Q: What does PET-OMat-S (machine-learned potential) give for Cu2NiSnO4 (copper nickel tin oxide) in P2/m?
A: The lowest zone-center optical phonon frequency (negative if imaginary) is 20.99 cm-1.

Task: estimate the PET-OMat-S (machine-learned potential) result for SbAl3P4 in P3m1.
Answer: C11 109.1 GPa, C12 46.90 GPa, C13 33.75 GPa, C33 110.5 GPa and C44 -81.17 GPa

Q: What does GGA-PBEsol give for ZrTi3 in Pm-3m?
A: The density of states within about 0.4 eV of the Fermi energy is 1.582 states/eV per atom, the largest normal-mode wavenumber at the simulation cell's Brillouin-zone center is 230.4 cm-1 and the mixing enthalpy (reference states: Zr and Ti, both in space group Fm-3m) is 28.28 meV atom⁻¹.

Task: estimate the HSE result for NbMo4Si in Amm2 (+2% uniaxial strain along [001]) (remark: without LO-TO splitting).
Answer: maximum zone-center phonon frequency (no LO-TO splitting) 328 cm-1

Q: What does GGA-PBEsol give for YTiWIr2 in I-4m2?
A: The electron-phonon resistivity at 300 K is 24.3 μΩ cm.

Task: estimate the MACE-MPA-0 (machine-learned potential) result for In2GaAlAs4 (indium gallium aluminum arsenide) in Pm.
Answer: largest normal-mode wavenumber at the simulation cell's Brillouin-zone center 332.9 cm-1 and ΔH_mix relative to In3AlAs4 (Amm2) and Ga3AlAs4 (Amm2) 18.17 meV atom⁻¹

Q: What does GW (G₀W₀@HSE06) give for Na2SrGeCl6 in R3?
A: The theoretical smallest valence-to-conduction band gap at the same k-point is 6.517 eV.

Task: estimate the HISS result for B11 TiAg in P4/nmm (ε_[110] = +1.6%, uniaxial).
Answer: density of states within about 0.2 eV of the Fermi energy 0.292 states/eV per atom, ⟨vF⟩ 4.478 10⁵ m/s, strain-induced change in total energy 0.792 meV atom⁻¹ and tension-positive uniaxial stress 1.050 GPa